LaYCu2 (space group Fm-3m), (110) surface, 12.4 Å film
functional: MS-B86bl
average DOS within approximately ±0.2 eV of the Fermi level: 0.875 states/eV per atom

Hf8C4N3 (space group C2/m), Ti substituting for Hf (next to 4 C and 1 N), 1 in 16
functional: PBEsol+DMFT
long-time d-shell moment in the paramagnet (maximum over sites): 0.071 μ_B
instantaneous d-shell moment (maximum over sites): 1.514 μ_B

L12 TiAl3 (space group Pm-3m)
functional: PBEsol+DMFT
long-time d-shell moment in the paramagnet (maximum over sites): 0.163 μ_B
instantaneous d-shell moment (maximum over sites): 1.656 μ_B

In3Ga2As3Sb2 (space group Imm2)
functional: DFT-LDA
remark: doubtful: it includes the strain energy of another functional's geometry
ΔE_f: -0.2 eV per atom

Mg3Y2Cu intermetallic (space group No. 194)
functional: DFT (PBEsol)
compression modulus: 51 GPa

Ca3Pd9B2Ge (space group No. 147), substitutional La on the Ca site (12-fold site), sublattice concentration 1/9
functional: DFT (PBEsol)
substitution energy: -0.3 eV

NiBi2 intermetallic (space group No. 205), (110) slab, 9.2-Å-thick slab
functional: rev-vdW-DF2
work function: 4.2 eV

Bi3Sb3Se2Te7 (space group No. 156), substitutional S on the Te site (site 7 of 7), sublattice concentration 1/21
functional: optB88-vdW
computed width of the largest electronic gap close to E_F: 0.268 eV
computed HOMO-LUMO energy gap ΔE_HL: 0.268 eV